Simulation summary

At the HSE06 level, Na on Al's site in wurtzite AlN (P63mc) (charge -1, spin 1/2, about Cs symmetry, nucleus: Al with 4 N at 1.81 to 1.91 Å, 5.12 Å from the atom with the most spin, mean of 2 alike) shows an e²qQ/h of ²⁷Al of -7.28 MHz, a nuclear quadrupole coupling asymmetry η of 0.23 and an atomic spin population (Voronoi partitioning) of 0.000 electrons.

According to PBEsol on HSE06 geometries, the (Y<sub>Al</sub>–v<sub>Al</sub>) defect complex in α-alumina (R-3c) (charge 0, spin 1/2, about C1 symmetry, nucleus: Al with 6 O at 1.86 to 1.97 Å, part of the defect, 3.64 Å from the atom with the most spin) (remark: a lower, rearranged state exists) has an e²qQ/h of ²⁷Al of 4.98 MHz and an atomic spin population (Voronoi partitioning) of 0.000 electrons.